formula & space group & case & method & remark & result \\
\hline
CrMoCN(11-20) & P-3m1, #164 & slab thickness = 6.9 Å & DFT (PBEsol) & - & vacuum work function 4.3 eV \\
CaIrP & - & thin (100)-oriented layer, thickness ≈ 8 Å, indices referred to the ordered cell, Sr substituted for the outermost Ca & DFT (PBEsol) & - & magnetization M 0.0 μB per atom \\
SnS2 (stannic sulfide) & C2/m, #12 & Bi substituting for S, site fraction 1/24 & DFT-LDA & - & net spin magnetic moment per cell 1 μ_B; highest spin magnetic moment among all atomic sites 0.808 μ_B \\
Mg7In & C2/m, #12 & neutral antisite In on the Mg sublattice (next to 2 In and 10 Mg), Mg-rich environment, 32 atoms per supercell & HSE06 hybrid DFT & doubtful: it includes the strain energy of another functional's geometry & E_form 0.1 eV \\
InSbSe2(10-10) & R-3m, #166 & slab thickness = 7.2 Å & DFT-LDA & - & computed E_g^dir 0.528 eV \\
ZrTi2SnSe8 & C2/m, #12 & neutral antisite Sn on the Ti sublattice, 36-atom supercell & rVV10 & - & DOS near E_F (about ±0.4 eV) 0.349 states/eV per atom \\
LiCu2Si(110) & Fm-3m, #225 & slab thickness = 8.0 Å & optB88-vdW & - & DOS near E_F (about ±0.2 eV) 0.315 states/eV per atom \\
FeNi6(10-11) & R-3, #148 & slab thickness = 12.3 Å & GAM & - & DOS near E_F (about ±0.2 eV) 1.339 states/eV per atom; spin polarisation near the Fermi level -76.50 %; highest spin magnetic moment among all atomic sites 3.047 μ_B \\